DFT results

crystal  method  remark  result
Os(0001) on Sn-ended SrSnO3(010) (orthorhombic perovskite structure)  r²SCAN+rVV10  this method failed a lab check: a work of adhesion's change between two substrates  interface separation energy 2.29 J m⁻²; work of adhesion (limited to the metal's work of cohesion) 2.29 J m⁻²; contact angle 112 degrees
matlockite-type PbBrF(001) deposited on cubic PtP₂(100)  r²SCAN+rVV10  -  work of separation per unit area 0.61 J m⁻²; smallest cross-interface atomic separation 2.74 Å; interface dipole barrier -0.03 eV
orthorhombic Sb₂Se₃(100) deposited on cubic SiGe(110)  r²SCAN+rVV10  -  work of separation per unit area 0.96 J m⁻²; smallest cross-interface atomic separation 2.32 Å; interface dipole barrier -0.54 eV
α-MoGe₂(100) deposited on hexagonal CdS(101̄0)  r²SCAN+rVV10  this method failed a lab check: work of separation  work of separation per unit area 1.28 J m⁻²
Fm-3m InTe(100) on Pa-3 MgTe2(100)  r²SCAN+rVV10  this method failed a lab check: work of separation  work of separation per unit area 0.35 J m⁻²
antifluorite K₂S(111) deposited on cubic InSb(110)  r²SCAN+rVV10  -  work of separation per unit area 0.19 J m⁻²; smallest cross-interface atomic separation 3.44 Å; interface dipole barrier -1.06 eV
R-3c Al2O3(01-12) on R-3c AlF3(01-12)  r²SCAN+rVV10  -  work of separation per unit area 1.54 J m⁻²; smallest cross-interface atomic separation 1.72 Å; interface dipole barrier -3.13 eV
monoclinic BiScO₃(010) deposited on trigonal Si₃N₄(101̄0)  r²SCAN+rVV10  -  work of separation per unit area 3.24 J m⁻²; smallest cross-interface atomic separation 1.63 Å; interface dipole barrier -2.29 eV
orthorhombic FeAl₃Si₂(001) deposited on cubic ScSb(100)  r²SCAN+rVV10  -  work of separation per unit area 1.66 J m⁻²; smallest cross-interface atomic separation 2.76 Å; contact potential difference Φ(FeAl₃Si₂) − Φ(ScSb) 0.44 eV
orthorhombic PbO(100) deposited on tetragonal Na₂HgO₂(001)  r²SCAN+rVV10  -  work of separation per unit area 0.26 J m⁻²; smallest cross-interface atomic separation 3.12 Å; interface dipole barrier 0.42 eV
I-42d CuInS2(110) on P-4m2 InGaP2(112) [zincblende (110)], fit 2  r²SCAN+rVV10  -  work of separation per unit interface area 1.51 J m⁻²; min. cross-interface atomic distance 2.24 Å; interface dipole potential step 0.13 eV
Pb(001) on Nb-ended Nb2AlC(0001) (211 MAX structure)  r²SCAN+rVV10  -  interface separation energy 2.57 J m⁻²; work of adhesion (limited to the metal's work of cohesion) 0.93 J m⁻²; contact angle 0 degrees; interface spacing 2.43 Å
ε-Cu₁₅Si₄(100) deposited on Ruddlesden-Popper Ba₂ZrS₄(001)  r²SCAN+rVV10  this method failed a lab check: work of separation  work of separation per unit area 1.00 J m⁻²
Pb(111)/ZrSiO₄(100) interface  r²SCAN+rVV10  this method failed a lab check: a work of adhesion's change between two substrates  interface separation energy 0.45 J m⁻²; work of adhesion (limited to the metal's work of cohesion) 0.45 J m⁻²; contact angle 92 degrees
cubic TiN(100) deposited on α-V₃S(110)  r²SCAN+rVV10  -  work of separation per unit area 2.08 J m⁻²; smallest cross-interface atomic separation 1.98 Å; contact potential difference Φ(TiN) − Φ(V₃S) -0.73 eV
cubic Dy₂O₃(110) deposited on orthorhombic perovskite NaMgF₃(001)  r²SCAN+rVV10  -  work of separation per unit area 1.12 J m⁻²; smallest cross-interface atomic separation 2.07 Å; interface dipole barrier -1.04 eV